Simulation summary

At the MEAM (force field) level, the (010) surface of Mn5FeCo6 (space group Cmmm) (11.9 Å film) shows a surface energy γ of 1.63 J/m2.
According to DFT-LDA, the point defect Ni_Zn in hexagonal Mg2LaZn3 (space group P6/mmm) (substitution level 1/18) has a DOS near EF (about ±0.4 eV) of 0.494 states/eV per atom.
At the r2SCAN meta-GGA level, Ga3Al2As2Sb3 (space group I-4m2) shows a computed Eg^dir of 0.557 eV.
At the SevenNet-0+D3(BJ) (machine-learned potential) level, monoclinic Zn6Sb3AsO12 (space group Pc) shows a transverse elastic wave velocity in the polycrystal of 1.736 km/s and a Debye temperature (elastic) of 229.4 K.
At the HSE06 hybrid DFT level, the point defect K_Ba (site 1 of 2) in rhombohedral Ba2PtCu (space group R3m) (substitution level 1/14) shows a DOS near EF (about ±0.4 eV) of 0.563 states/eV per atom.
According to DFT (PBEsol), trigonal platinum monoboride(10-10) (space group P-3m1) (t_film = 13.3 Å) (remark: doubtful) has a workfunction of 5.49 eV.
At the r2SCAN meta-GGA level, the point defect Mg_Pd× (next to 8 Mg and 6 Pd) in tetragonal Mg3HfPd4 (space group P4/mmm) (vs. pure elements, 32 atoms/cell) shows a defect formation enthalpy ΔHf of 1.30 eV.
According to LDA+U, tetragonal ZrTiSi2O8 (space group I-4m2) has a computed band-gap energy of 2.86 eV.